K3GaP2 in Ibam
functional: HSE06 hybrid DFT
calculated minimum direct energy gap: 1.53 eV
bandgap calculated with spin–orbit coupling (SOC): 1.53 eV
ρ: 2.34 g/cm³
signed distance to the hull of all other phases (positive above): 12 meV atom⁻¹

zirconium monogermanide (ZrGe) in Cmcm, spin-orbit: if heavy
functional: r2SCAN meta-GGA
logarithmic average phonon frequency ω_log in r2SCAN, including any spin-orbit correction: 17.9 meV
λ⟨ω²⟩: 106.4 meV²